First-principles data

Sr₃WO₆ (P2₁/c) was studied in py-sc-fermi, on r2SCAN's energies with HSE06's band edges, where its log10 of the free electrons per cm³ at 300 K equals 8.5, its Fermi level at 300 K, below the conduction-band bottom equals 0.66 eV and its log10 of the dissolved donor atoms per cm³ equals 19.3.